Calculated properties

r2SCAN+rVV10 run on amorphous Zr0.37La0.36Hf0.27O1.11N0.47 (remark: a learned potential made the glass) finished: 300 K min. thermal conductivity (Cahill-Pohl) = 0.81 W/(m K), κ_min (Cahill-Pohl, high-T limit) = 0.89 W/(m K), longitudinal acoustic (LA) sound velocity vLA = 4.76 km s⁻¹, transverse elastic wave velocity = 2.46 km s⁻¹
r2SCAN+rVV10 run on amorphous Se32As28Ge23S17 (remark: a learned potential made the glass; its conductivities tend to be high) finished: 300 K min. thermal conductivity (Cahill-Pohl) = 0.32 W/(m K), κ_min (Cahill-Pohl, high-T limit) = 0.32 W/(m K), longitudinal acoustic (LA) sound velocity vLA = 2.54 km s⁻¹, transverse elastic wave velocity = 1.42 km s⁻¹
r2SCAN+rVV10 run on amorphous GeO2-In2O3-SnO2-ZnO (33.9 mol% SnO2, 17 mol% In2O3 and 14 mol% ZnO, balance GeO2) (remark: a learned potential made the glass) finished: 300 K min. thermal conductivity (Cahill-Pohl) = 0.91 W/(m K), κ_min (Cahill-Pohl, high-T limit) = 1.0 W/(m K), longitudinal acoustic (LA) sound velocity vLA = 4.95 km s⁻¹, transverse elastic wave velocity = 2.54 km s⁻¹
r2SCAN+rVV10 run on amorphous B44N41H8C7 at 2.928 g/cm³ (remark: a learned potential made the glass; the glass is under strong stress) finished: 300 K min. thermal conductivity (Cahill-Pohl) = 1.9 W/(m K), κ_min (Cahill-Pohl, high-T limit) = 4.7 W/(m K), longitudinal acoustic (LA) sound velocity vLA = 13.4 km s⁻¹, transverse elastic wave velocity = 7.89 km s⁻¹